Simulation summary

* a-InGaZnO4, reaction In-O + H2 → In-H + H-O of one molecule with one In-O bond, at one 2.19 Å bond picked as typical, with the attacked In bonded to 6 O, and the leaving O to 4 In at angles of 108°, 112° and 139° to the bond: PBE0-D3(BJ) on r2SCAN+rVV10 geometries (remark: a learned potential made the glass; reducing the cations instead may be far more favourable) computed Eg(Γ) at the transition state 3.19 eV, computed Eg (supercell, Γ, product state) 3.49 eV